Mo6PtNi in P4/mmm, Re substituting for Mo (next to 8 Mo and 4 Ni), 1 in 24; r2SCAN meta-GGA; D(E) averaged from about 0.4 eV below to about 0.4 eV above E_F: 0.809 states/eV per atom
Y₂Ni₃ZnGe₄ in P4̄m2; r²SCAN+SOC; D(E) averaged from about 0.4 eV below to about 0.4 eV above E_F: 0.379 states/eV per atom